Computed values

r2SCAN+rVV10 run on C₁₄H₈Ag₂N₈ (space group P1̄) finished: electron occupation of the 4d subshell per silver atom = 9.8, normalized first moment of the occupied Ag 4d projected density of states about the VBM = -2.01 eV, electron occupation of the 2p subshell per carbon atom = 2.5, normalized first moment of the occupied C 2p projected density of states about the VBM = -5.19 eV, electron occupation of the 2p subshell per nitrogen atom = 3.6, normalized first moment of the occupied N 2p projected density of states about the VBM = -4.03 eV
r2SCAN run on RbAs₂F₇ (space group P1) finished: electron occupation of the 2p subshell per fluorine atom = 5.6, normalized first moment of the occupied F 2p projected density of states about the VBM = -3.28 eV
r2SCAN run on Ni₅As (space group C2/m) finished: electron occupation of the 3d subshell per nickel atom = 8.9, occupied Ni 3d band centre relative to EF = -2.11 eV, electron occupation of the 4s subshell per arsenic atom = 1.7, occupied As 4s band centre relative to EF = -12.82 eV, electron occupation of the 4p subshell per arsenic atom = 3.8, occupied As 4p band centre relative to EF = -5.85 eV
r2SCAN run on Nb₂B (space group I4/mcm) finished: electron occupation of the 4d subshell per niobium atom = 4.1, occupied Nb 4d band centre relative to EF = -2.35 eV, electron occupation of the 2p subshell per boron atom = 2.5, occupied B 2p band centre relative to EF = -2.93 eV
r2SCAN run on SrTiSiO5 (space group C2/c) finished: electron occupation of the 3d subshell per titanium atom = 1.9, normalized first moment of the occupied Ti 3d projected density of states about the VBM = -2.99 eV, electron occupation of the 3p subshell per silicon atom = 0.9, normalized first moment of the occupied Si 3p projected density of states about the VBM = -3.93 eV, electron occupation of the 2p subshell per oxygen atom = 5.1, normalized first moment of the occupied O 2p projected density of states about the VBM = -2.20 eV
r2SCAN run on La₂Ag₃Au (space group Pmm2) finished: electron occupation of the 5d subshell per lanthanum atom = 2.2, occupied La 5d band centre relative to EF = -2.20 eV, electron occupation of the 4f subshell per lanthanum atom = 0.2, occupied La 4f band centre relative to EF = -1.97 eV, electron occupation of the 4d subshell per silver atom = 9.8, occupied Ag 4d band centre relative to EF = -5.03 eV
r2SCAN+rVV10 run on TlCeMgS₃ (space group Pnma) finished: electron occupation of the 3p subshell per sulfur atom = 4.9, normalized first moment of the occupied S 3p projected density of states about the VBM = -3.10 eV
r2SCAN+U run on SrV₂SbO₈ (space group C2/m) finished: electron occupation of the 2p subshell per oxygen atom = 4.9, occupied O 2p band centre relative to EF = -5.17 eV
r2SCAN run on Sc₂PtAu (space group Fm3̄m) finished: electron occupation of the 3d subshell per scandium atom = 1.8, occupied Sc 3d band centre relative to EF = -2.75 eV, electron occupation of the 5d subshell per platinum atom = 9.0, occupied Pt 5d band centre relative to EF = -3.61 eV, electron occupation of the 5d subshell per gold atom = 9.6, occupied Au 5d band centre relative to EF = -5.41 eV
r2SCAN run on CePaS₄ (space group I4₁/amd) finished: electron occupation of the 5d subshell per cerium atom = 1.8, electron occupation of the 4f subshell per cerium atom = 1.2, normalized first moment of the occupied Ce 4f projected density of states about the VBM = -0.52 eV, electron occupation of the 6d subshell per protactinium atom = 2.5, electron occupation of the 5f subshell per protactinium atom = 1.7, normalized first moment of the occupied Pa 5f projected density of states about the VBM = -2.63 eV
r2SCAN run on Ca2InAl (space group Amm2) finished: electron occupation of the 5s subshell per indium atom = 1.4, occupied In 5s band centre relative to EF = -5.56 eV, electron occupation of the 5p subshell per indium atom = 2.9, occupied In 5p band centre relative to EF = -1.80 eV, electron occupation of the 3p subshell per aluminum atom = 2.8, occupied Al 3p band centre relative to EF = -1.65 eV
r2SCAN run on CuHPO₃·2H₂O (space group P2₁2₁2₁) finished: electron occupation of the 3d subshell per copper atom = 9.2, normalized first moment of the occupied Cu 3d projected density of states about the VBM = -1.82 eV, electron occupation of the 1s subshell per hydrogen atom = 0.5, normalized first moment of the occupied H 1s projected density of states about the VBM = -6.45 eV, electron occupation of the 3p subshell per phosphorus atom = 1.5, normalized first moment of the occupied P 3p projected density of states about the VBM = -5.97 eV
r2SCAN+rVV10 run on C16H20O3 (space group P-1) finished: electron occupation of the 2p subshell per carbon atom = 2.8, normalized first moment of the occupied C 2p projected density of states about the VBM = -5.05 eV, electron occupation of the 1s subshell per hydrogen atom = 0.6, normalized first moment of the occupied H 1s projected density of states about the VBM = -5.20 eV, electron occupation of the 2p subshell per oxygen atom = 4.5, normalized first moment of the occupied O 2p projected density of states about the VBM = -4.22 eV
r2SCAN+rVV10 run on Na₂NpSbTe₄ (space group P2/m) finished: electron occupation of the 5s subshell per tellurium atom = 1.8, normalized first moment of the occupied Te 5s projected density of states about the VBM = -10.86 eV, electron occupation of the 5p subshell per tellurium atom = 4.6, normalized first moment of the occupied Te 5p projected density of states about the VBM = -2.31 eV
r2SCAN run on SrCa₃Co (space group P2₁/m) finished: electron occupation of the 3d subshell per cobalt atom = 7.9, occupied Co 3d band centre relative to EF = -2.21 eV
r2SCAN run on NbRh4In3 (space group I4/mmm) finished: electron occupation of the 5p subshell per indium atom = 2.1, occupied In 5p band centre relative to EF = -4.10 eV
r2SCAN run on Ba₂AcPaN₄ (space group P2/m) finished: electron occupation of the 5p subshell per barium atom = 5.9, occupied Ba 5p band centre relative to EF = -13.10 eV, electron occupation of the 6d subshell per actinium atom = 1.5, occupied Ac 6d band centre relative to EF = -2.01 eV, electron occupation of the 5f subshell per actinium atom = 0.5, occupied Ac 5f band centre relative to EF = -2.22 eV
r2SCAN run on YSc₂Cu₂Ga₂ (space group R3̄m) finished: electron occupation of the 4s subshell per gallium atom = 1.2, occupied Ga 4s band centre relative to EF = -6.75 eV, electron occupation of the 4p subshell per gallium atom = 3.0, occupied Ga 4p band centre relative to EF = -2.15 eV
r2SCAN run on LaRhGa₄Ge₂ (space group P4/mmm) finished: electron occupation of the 5d subshell per lanthanum atom = 2.1, occupied La 5d band centre relative to EF = -2.96 eV, electron occupation of the 4f subshell per lanthanum atom = 0.2, occupied La 4f band centre relative to EF = -1.28 eV, electron occupation of the 4d subshell per rhodium atom = 8.4, occupied Rh 4d band centre relative to EF = -2.85 eV
r2SCAN run on NbVCu₂Si₄ (space group P4mm) finished: electron occupation of the 3p subshell per silicon atom = 2.9, occupied Si 3p band centre relative to EF = -4.40 eV
r2SCAN run on ordered CuTe₀.₇₅S₀.₂₅ (space group Pmn2₁) finished: electron occupation of the 3d subshell per copper atom = 9.7, occupied Cu 3d band centre relative to EF = -2.71 eV, electron occupation of the 5s subshell per tellurium atom = 1.8, occupied Te 5s band centre relative to EF = -11.32 eV, electron occupation of the 5p subshell per tellurium atom = 4.5, occupied Te 5p band centre relative to EF = -2.79 eV
r2SCAN run on RhAu₆Zn₁₂ (space group R3̄m) finished: electron occupation of the 4d subshell per rhodium atom = 8.8, occupied Rh 4d band centre relative to EF = -2.62 eV, electron occupation of the 5d subshell per gold atom = 9.8, occupied Au 5d band centre relative to EF = -4.90 eV, electron occupation of the 3d subshell per zinc atom = 10, occupied Zn 3d band centre relative to EF = -7.66 eV
r2SCAN+rVV10 run on NaHgBr₃ (space group P1̄) finished: electron occupation of the 5d subshell per mercury atom = 10, normalized first moment of the occupied Hg 5d projected density of states about the VBM = -5.48 eV, electron occupation of the 4p subshell per bromine atom = 5.6, normalized first moment of the occupied Br 4p projected density of states about the VBM = -1.32 eV
r2SCAN run on Pd₄AgBi (space group C2/m) finished: electron occupation of the 6p subshell per bismuth atom = 3.0, occupied Bi 6p band centre relative to EF = -4.39 eV